Computed values

CaAgP [P-62m] / r2SCAN / shear modulus 45 GPa / elastic modulus 112 GPa
MgRh3B2 [P6/mmm] / r2SCAN / shear modulus 104 GPa / elastic modulus 270 GPa
LiCaIr4Ge4 [P4/mmm] / r2SCAN / shear modulus 49 GPa / elastic modulus 131 GPa
Mo15Os [Pm-3m] / r2SCAN / shear modulus 129 GPa / elastic modulus 335 GPa
Fe5Ni6Ga [Immm] / r2SCAN / shear modulus 80 GPa / elastic modulus 209 GPa
NaAuPb2 [Cmcm] / r2SCAN / shear modulus 8 GPa / elastic modulus 23 GPa
Hf2MnIr [Fm-3m] / r2SCAN / shear modulus 104 GPa / elastic modulus 265 GPa
TbPd5In2 [I4/mmm] / r2SCAN / shear modulus 51 GPa / elastic modulus 137 GPa
ScZr3C3O [Amm2] / r2SCAN / shear modulus 160 GPa / elastic modulus 384 GPa
Zr4NbGa3 [I4/mcm] / r2SCAN / shear modulus 56 GPa / elastic modulus 146 GPa
Ga4As3P [P-43m] / r2SCAN / shear modulus 50 GPa / elastic modulus 123 GPa
Ba5Nb2O9(O2) [C2/c] / r2SCAN / shear modulus 39 GPa / elastic modulus 100 GPa
Hf2Sb3Te [Cm] / r2SCAN / shear modulus 49 GPa / elastic modulus 122 GPa
Bi2InTe4 [R-3m] / r²SCAN+rVV10 / shear modulus 14 GPa / elastic modulus 37 GPa
chalcopyrite silver gallium telluride / r²SCAN+rVV10 / shear modulus 17 GPa / elastic modulus 47 GPa
Ta2MoOs [Fm-3m] / r2SCAN / shear modulus 142 GPa / elastic modulus 364 GPa
Li2SnN2 [P-3m1] / r²SCAN+rVV10 / shear modulus 101 GPa / elastic modulus 240 GPa
Ge2SeS [Pmc21] / r²SCAN+D4 / shear modulus 21 GPa / elastic modulus 50 GPa
CuGePS [Pca21] / r2SCAN / shear modulus 47 GPa / elastic modulus 118 GPa
Y2CoSn6 [Cmmm] / r2SCAN / shear modulus 45 GPa / elastic modulus 111 GPa
Cu6TiVSe8 [F-43m] / r2SCAN / shear modulus 21 GPa / elastic modulus 52 GPa
D022 titanium trialuminide / r2SCAN / shear modulus 98 GPa / elastic modulus 228 GPa [experiment: shear modulus 93 GPa (tI8, polycrystal, average of single-crystal constants), Young's modulus 216 GPa (DO_22, 298 K)]
PtMo7Se16 [P1] / r²SCAN+rVV10 / shear modulus 27 GPa / elastic modulus 68 GPa
Nd2NiSb4 [P-4m2] / r²SCAN+rVV10 / shear modulus 39 GPa / elastic modulus 99 GPa
Ta3O8 [Pmma] / r2SCAN / shear modulus 79 GPa / elastic modulus 209 GPa
TbPdGe [Pnma] / r2SCAN / shear modulus 52 GPa / elastic modulus 136 GPa
Gd6WO12 [R-3] / r2SCAN / shear modulus 68 GPa / elastic modulus 178 GPa
Zr4BN3 [Pm-3m] / r2SCAN / shear modulus 160 GPa / elastic modulus 390 GPa
PtZn15Sn16Sb16P16 [P1] / r²SCAN+rVV10 / shear modulus 32 GPa / elastic modulus 83 GPa
GdCo3B2 [P6/mmm] / r2SCAN / shear modulus 134 GPa / elastic modulus 330 GPa
Sr3PtSb2 [Pnma] / r²SCAN+rVV10 / shear modulus 25 GPa / elastic modulus 64 GPa
HgAs2 [P-3m1] / r²SCAN+rVV10 / shear modulus 12 GPa / elastic modulus 31 GPa